Calculated properties

compound; system; method; ground-state QTAIM charge of Ta [e]; q_Bader(Ta) with the core hole (hole charge included) [e]
clean Ta(110) surface; "surface Ta atom (bonded to 10 Ta, and to O and C of the adsorbate; 0.1 Å above the adsorbate-free surface's top heavy atom; one of 4 alike) beside intact adsorbed Mo(CO)6, coverage = 0.81/nm2"; r²SCAN on r²SCAN+rVV10 geometries; 0.31; -0.39